vdW-DF-cx run on Pd6CuZn2 in Fmmm, (100) surface, 4.0 Å film (remark: doubtful: it includes the strain energy of another functional's geometry) finished: surface energy = 2.05 J/m2